Simulation summary

[RPBE on rescaled rev-vdW-DF2 geometries] migration of atomic nitrogen out toward the stepped (211) face of rhodium, the most weakly bound atom of an adsorbed layer of 9.9 N atoms/nm² (7 per cell), with the others left on the surface, from its most stable site up to 2.15 Å deep to that on the surface (remark: not checked against measurements; a whole plane shifted sideways, so it may depend on the slab's size): overall ΔE‡ (no ZPE correction) = 0.71 eV
[r²SCAN on HSE06 geometries] zinc-blende silicon carbide, Mn incorporated on the Si sublattice (Mn_{Si}), 3C polytype, charge 0, spin 3/2, about Cs symmetry, nucleus: C with 3 Si at 1.85 to 1.89 Å and 1 Mn at 1.97 Å, 1.97 Å from the atom with the most spin: net unpaired spin inside the atomic Voronoi polyhedron = -0.055 electrons
[r²SCAN-D4/SMD//B3LYP-D4] F⁻ attack on a Si(GeH3)(OH)2-GeH3 cluster representing SiGe with Si–Ge bond rupture in aqueous medium, 1 further explicit water, etchant at 1 mol/L, associative path (remark: this method missed its lab check; with so few waters the barrier may be far off; ωB97M-V's barriers for Ge and SiGe are far above those from measured etch rates): maximum Gibbs energy rise from the reactants or any minimum to a later transition state at 25 °C = 28.1 kJ mol⁻¹, log10 of the pseudo-first-order Eyring rate constant per bond in s⁻¹ at 25 °C and 1 mol/L etchant = 7.9
[HSE06 on r²SCAN geometries] a-Ga-Zn-O (cation ratio Ga:Zn = 1:1), Ga atom (bonded to 4 O at 1.80 to 1.90 Å) (the lower in coupling of 2 such), defect-free, quenched sample 4 (remark: such values missed their lab check; a learned potential made the glass): ⁷¹Ga quadrupole coupling C_Q (eQV_zz/h) = -12.8 MHz
[B3LYP-D4/C-PCM with no outer waters] [TeF3(OH)2]⁻(aq), distorted square pyramidal, singlet: highest normal-mode frequency (harmonic) = 3748 cm⁻¹
[rev-vdW-DF2] dissociation of adsorbed SiCl2F2 into adsorbed SiClF2 and Cl on the Si/Ti-terminated Ti5Si3(0001) surface (remark: not checked against measurements; the program warned about an electronic state): ΔEr (each adsorbed species calculated separately) = -1.84 eV
[RPBE//rev-vdW-DF2] dissociation of adsorbed Hf(N(CH3)2)(NH2) into adsorbed Hf(NH2) and adsorbed N(CH3)2 on Hf/N-terminated HfN(100): Ea from the adsorbed reactant = 1.67 eV
[r²SCAN+rVV10] hydrogen-terminated germanium (110) with one Ge-H bond per top-layer atom, etch step (*Ge)(*GeH)2Ge• + SF4(g) → (*Ge)(*GeH)2GeF + SF3(g) (the dangling bond taking F from SF4), 1.36 nm² cell (remark: not checked against measurements): energy of adsorption before reaction (negative = favourable) = -0.44 eV, energy of the adsorbed products relative to the separated reactants = -1.12 eV
[r2SCAN meta-GGA] amorphous InGaZnO_x (In/Ga/Zn molar ratio 3/2/1), O atom (bonded to 2 In, 1 Ga and 1 Zn; 3.56 Å from the defect) at interstitial H (charge +1; as a hydroxyl; nearest metals In at 2.5 Å, In at 2.5 Å, In at 2.6 Å, In at 3.1 Å and Ga at 3.3 Å) (remark: not checked against measurements; a learned potential made the glass; without the cell's charged background, about 0.2 eV higher per unit of positive charge; with the core hole its sign may differ): initial-state O 1s core-level binding energy shift relative to the O average in the defect-free film = 0.39 eV, initial-state oxygen 1s core-electron binding energy minus that of the same atom without the defect = 0.02 eV
[HSE06+D3(BJ)//r²SCAN+rVV10] a 6-atom Mo cluster on hydroxylated monoclinic HfO2(-111), with 2.3 terminal OH and 2.3 bridging OH per nm², lowest form found, unreacted with the surface (remark: the same calculation in r2SCAN+rVV10 missed its lab check; the intact adatom is only metastable; rests on an intact structure that is metastable against reacting with the surface): per-atom dissociation energy of the supported cluster into isolated adatoms = 2.03 eV
[PBEsol ΔSCF on r²SCAN+rVV10 geometries] ZnO(0001) (wurtzite, hydroxylated, 5.6 bridging OH/nm²), surface Zn atom (bonded to 3 O, and to N of the adsorbate; 1.2 Å below the adsorbate-free surface's top heavy atom; one of 2 alike) beside the adsorbed product of the step O-H* + Sn(tBu)(NMe2)3 → O-Sn(tBu)(NMe2)2* + HNMe2, coverage 0.92 per nm² (remark: its lab check passed, but had no case like this; the slab has an unscreened polarization field; the slab's own field lowers the top's lines by roughly 0.2 eV against the substrate's; the product may have lower forms): Zn 2p3/2 binding energy shift relative to the substrate peak = 0.04 eV
[r²SCAN+rVV10] TaCl5 on the fluorinated anatase TiO2(101) surface, terminal F 5.2 nm⁻², bridging F 5.2 nm⁻², coverage 0.86 per nm², intact: surface distortion energy = 0.14 eV, molecular deformation energy on adsorption = 0.24 eV, interaction energy (E_int) of the distorted fragments, adsorbate and surface = -1.07 eV, nonlocal vdW term of the adsorption energy = -0.44 eV, zero-point energy change upon adsorption (ΔZPE) = 0.02 eV, maximum adsorbate vibrational wavenumber (harmonic approximation) = 417 cm⁻¹
[rev-vdW-DF2] AlH(CH3)2* → Al(CH3)2* + H* on Ni-precovered Al/Ni-terminated NiAl(110) (22.4 Ni/nm²), 0.94 nm² cell (remark: this method puts whole depositions too far uphill; the surface itself rearranges; the program warned about an electronic state; the layer rearranges into a higher form than its reference, and a lower one may exist; an adsorbed state may be short-lived; it may split as it lands): ΔEr (each adsorbed species calculated separately) = -0.26 eV
[HSE06 at r²SCAN's lattice] gallium arsenide, vacant As site next to Si incorporated on the As sublattice (Va_{As}–Si_{As}), charge 0, C1 symmetry, local vibrational mode: the highest of 3: harmonic wavenumber for a supercell of 64 lattice sites with single-k-point sampling = 414 cm⁻¹
[r²SCAN+rVV10] ZrSiO4 in non-crystalline form, one triplet O2 molecule, at one cell's bottleneck, in a ring of 1 Zr, 5 Si and 6 O atoms, centred 1.55 Å from the nearest atom of the undisturbed glass, closest contact O to Zr 2.33 Å, at the transition state (remark: a learned potential made the glass; the search can miss sites where the gas takes an electron or reacts; a lower path may be missing): harmonic vibrational frequency of the guest's highest mode with the glass atoms frozen = 1480 cm⁻¹, 2nd highest harmonic normal-mode frequency of the gas species with the glass network fixed = 350 cm⁻¹, 3rd highest harmonic vibrational wavenumber of the guest in the rigid glass = 310 cm⁻¹, 4th highest harmonic normal-mode frequency of the gas species with the glass network fixed = 290 cm⁻¹, 5th highest harmonic normal-mode frequency of the gas species with the glass network fixed = 260 cm⁻¹
[r2SCAN meta-GGA] indium phosphide, antisite P on the In sublattice next to Mg incorporated on the In sublattice (P_{In}–Mg_{In}), charge -1, C1 symmetry, local vibrational mode: the 13th highest of 14 found about its light atoms, in a phonon gap (remark: its lab check passed, but had no case like this; further local modes may be missing): harmonic isotopic frequency shift on replacing ²⁴Mg with ²⁶Mg at the defect's Mg site = -2.5 cm⁻¹